First-principles data

Neutral interstitial nitrogen (N$_{\mathrm{i}}$) in Hf$_2$N$_2$O (I4/mmm, no. 139) (periodic cell with 25 atoms) was studied in DFT-r2SCAN, where its largest shift of a host atom equals 0.452 Å. Within DFT-PBEsol, a neutral B interstitial in Ti2ReB2 (P4/mbm) (30-atom cell) is found to have a largest shift of a host atom of 0.307 Å. A neutral carbon interstitial (C$_{\mathrm{i}}$) in face-centered cubic elemental ruthenium (periodic cell with 27 atoms) was studied in DFT-PBE, where its largest shift of a host atom equals 0.101 Å. A neutral oxygen monovacancy (V$_{\mathrm{O}}$) (site 2 of 2) in ordered Hf$_{0.5}$Zr$_{0.5}$SiO$_4$ (I$\bar{4}$m2, no. 119) (periodic cell with 36 atoms) was studied in DFT (LDA), where its largest shift of a host atom equals 0.227 Å. Neutral interstitial aluminum (Al$_{\mathrm{i}}$) in zirconium tantalum aluminum carbide (ZrTaAlC) (P$\bar{3}$m1, no. 164) (periodic cell with 32 atoms) was studied in DFT-PBE, where its largest shift of a host atom equals 0.902 Å. A neutral Cu interstitial in Zr3Si3N8 (R3) (28-atom cell) was studied in DFT-PBEsol, where its largest shift of a host atom equals 0.273 Å. A neutral carbon interstitial (C$_{\mathrm{i}}$) in zirconium oxide (Zr$_3$O) (P6$_3$22, no. 182) (periodic cell with 24 atoms) was studied in DFT-PBE, where its largest shift of a host atom equals 0.048 Å. A neutral Ti interstitial in HfZrTi2O8 (Pm) (24-atom cell) was studied in DFT-PBE, where its largest shift of a host atom equals 0.471 Å.